DFT results

- diamond cubic elemental silicon, B on a lattice site neighboring Mn in an interstitial position, charge +1, spin 5/2, about C3v symmetry, nucleus: Si with 4 Si at 2.35 to 2.36 Å, 4.84 Å from the atom with the most spin, mean of 3 alike: r2SCAN on HSE06 geometries (remark: the isotropic part lacks core polarization) isotropic ²⁹Si hyperfine coupling a -3.97 MHz, axial ²⁹Si hyperfine coupling b (A∥ = a + 2b) -0.87 MHz
- the gas-phase dissociation CuCp(SMe2)⁺ → Cu(SMe2) + Cp⁺: ωB97M-V//ωB97X-D3(BJ) (remark: not checked against measurements) dissociation energy at 0 K 4.90 eV
- bare (111) face of platinum, reaction MoCl5 → MoCl4* + Cl* at a full inhibitor layer of bis(dimethylamino)dimethylsilane (bound by SiMe2(NMe2)2 → SiC6H17N2* + ½ H2; 1.2 per nm²), less one molecule per cell,, A = 1.67 nm², P = 10 Pa: transition-state theory on r2SCAN+rVV10 (remark: not checked against measurements; with estimated vibrations) Arrhenius activation energy of the reaction from the adsorbed state (400 °C) 0.18 eV, log10 of the prefactor of the reaction from the adsorbed state in s⁻¹ (400 °C) 13.2, log10 of the rate constant of the reaction from the adsorbed state in s⁻¹ (400 °C) 11.9, log10 of the reverse rate constant in s⁻¹ (400 °C) 11.3, log10 of the forward rate per site in s⁻¹, ignoring the reverse reaction (400 °C) 4.1
- CH3Cl surface species on ScSi(010) with Sc and Si in the topmost layer (axis lengths c < a < b): rev-vdW-DF2 (remark: this method missed its lab check on binding energies; the program warned about an electronic state) harmonic free energy of adsorption at 10 Pa (200 °C) 0.45 eV, harmonic free energy of adsorption at 10 Pa (300 °C) 0.65 eV, harmonic free energy of adsorption at 10 Pa (400 °C) 0.86 eV
- hexagonal La2O3 (P-3m1), vacancy of O, on the O site with 4 La neighbours at a mean 2.39 Å, net spin 0 μB at charge +2 and 1 μB at charge +1, in a metastable form at charge +1: DFT-HSE06 (remark: the host also self-traps holes; such energies were too low in their lab check) vertical emission energy if radiative (hole capture at charge +1) 2.72 eV, vertical photoionization energy (hole release from charge +2) 4.92 eV
- H⁺ dissociation from aqueous [Pd(OH)5(H2O)]⁻ to form [Pd(OH)6]²⁻: PBE0-D3(BJ)/SMD//B3LYP-D4 with no outer waters and a literature proton hydration energy (remark: the same calculation in ωB97M-V/SMD missed its lab check; the method's mean absolute error on like measurements is 4.1 log units) pKa at 25 °C 11.1
- aqueous cleavage of the Zn-O bond of Zn(OH)(H2O)2-OGa(OH)2(H2O) (a cluster model of an oxide of In, Ga, Zn or Sn, such as IGZO or ITO) by F⁻, 3 extra explicit H2O, [etchant] = 1 M, incoming ligand coordinates to the metal first: PBE0-D3(BJ)/SMD//B3LYP-D4 (remark: this method missed its lab check; includes the metal's uptake of water; the metal may hold too few waters; forms with a further bridge, which can be much lower, were left out) Gibbs energy of the reactant complex relative to the separated reactants (25 °C) 1.2 kJ/mol, Gibbs energy of the first transition state relative to the separated reactants (Zn-F forms, 25 °C) 24.3 kJ/mol, Gibbs energy of the intermediate relative to the separated reactants (with the bond whole and a new group other than water on the metal, 25 °C) -5.5 kJ/mol, Gibbs energy of the second transition state relative to the separated reactants (Zn-O breaks, 25 °C) 27.5 kJ/mol, Gibbs energy of the product complex relative to the separated reactants (25 °C) 7.3 kJ/mol
- a shorted capacitor of wurtzite Al0.67Sc0.33N (0001) between Si-ended CoSi2(111) electrodes, 8 cation planes thick, ordered alloy with zigzag chains of the rarer cation, fluorite-type CoSi2 strained to fit the film, abrupt single-domain model, planes counted from the interface that the polarization points away from: r2SCAN+rVV10 (remark: not checked against measurements; an electrode reconstructed) mean cation Bader charge in cation plane 7 2.23 e, mean cation Bader charge in cation plane 8 2.15 e
- SiH2(NHtBu)2 adsorbed on Si0.5Ge0.5(100)-(2×1), with one H on each dimer atom, coverage 0.41 per nm², intact: r2SCAN+rVV10 (remark: one random arrangement of the alloy) net Bader charge on the adsorbate 0.00 e, vacuum level shift on adsorption -0.20 eV
- polar orthorhombic (Pca21) Hf0.5Zr0.5O2 with Y on 18.8% of the cation sites and compensating vacancies on 4.69% of the O sites, fully relaxed, one Hf13Zr13Y6O61 special quasirandom structure (SQS), single-domain, x_1 along the long axis and x_3 along P, with P referenced to fluorite: DFT-HSE06 (remark: not checked against measurements; the polar phase is strongly distorted; a more distorted form of the stress-free polar phase is lower) elastic constant C11 330 GPa, elastic constant C22 384 GPa, elastic constant C33 373 GPa, elastic constant C23 123 GPa, elastic constant C13 95 GPa, elastic constant C12 126 GPa
- reaction SiFI3(a) → SiI3(a) + F(a) on IrSi(011), Si termination, b < a < c axis convention: rev-vdW-DF2 (remark: not checked against measurements) reaction energy (each species adsorbed separately) -1.72 eV
- amorphous In-Ga-Zn-O (In:Ga:Zn = 1:2:1), Ga atom (bonded to 5 O; 3.16 Å from the defect) at interstitial H (charge -1; as H on metal; nearest metals Ga at 1.7 Å, Zn at 1.7 Å, Ga at 2.5 Å, Zn at 2.7 Å and Ga at 3.0 Å): DFT-r2SCAN (remark: not checked against measurements; a learned potential made the glass; usually not the lowest form at this charge; includes a lasting rearrangement of the glass; without the cell's charged background, about 0.2 eV higher per unit of positive charge; with the core hole its sign may differ) initial-state Ga 1s binding-energy shift (relative to its element's mean in the defect-free film) 0.01 eV, initial-state Ga 1s binding-energy shift (relative to the same atom without the defect) 0.21 eV